First-principles data

According to r²SCAN+rVV10, Mg_4 cluster adsorbed on Mo(110) (lowest heaped or upright form) has a shortest Mg-Mg distance within the cluster of 3.06 Å, a shortest distance to a surface Mo atom of 2.79 Å, a net Bader charge on the cluster of 2.93 e, a net Hirshfeld spin moment on the cluster of 0.0 μB and an adhesion energy against the free cluster frozen in this shape (positive if bound) of 6.31 eV.

According to r²SCAN+rVV10, Mg_4 cluster adsorbed on Ta(110) (lowest heaped or upright form) has a shortest Mg-Mg distance within the cluster of 3.05 Å, a shortest distance to a surface Ta atom of 2.92 Å, a net Bader charge on the cluster of 2.64 e, a net Hirshfeld spin moment on the cluster of 0.8 μB and an adhesion energy against the free cluster frozen in this shape (positive if bound) of 6.22 eV.